First-principles data

r2SCAN+rVV10 predicts that the etch step (*O)2SiF2 + CHF3(g) → (*O)SiF3 + *OCHF2 (CHF3 breaking the Si-O back bond; once the site has reacted with 1 HF) on non-crystalline SiO2 bearing 4.1 fluorine atoms per nm² (fourfold-coordinated Si, initially 1.56/1.57 Å from its F neighbors and 1.60/1.60 Å from its O neighbors, 1.60 Å bond dissociates, 1.45 nm² simulation cell) (remark: not checked against measurements; one patch of a glass that a learned potential made; one site of one small amorphous model; the surface is metastable, as it has a lower form) has an adsorption energy before reaction (negative if bound) of -0.41 eV, a reaction energy (from the separated reactants to the product) of -0.43 eV and a reaction energy (from the separated reactants to the product, at the best site found) of -0.54 eV.
RPBE//r2SCAN+rVV10 predicts that the etch step (*Ge)2GeCl2 + H2O(g) → (*Ge)GeCl2(OH) + *GeH (H2O breaking the Ge-Ge back bond; once the site has reacted with 1 Cl2) on Ge(100)-(2×1), with one Cl on each dimer atom (1.28 nm² cell) (remark: not checked against measurements; includes the strain of a crowded layer) has an adsorption energy before reaction (negative if bound) of 0.25 eV and a reaction energy (from the separated reactants to the product) of 0.06 eV.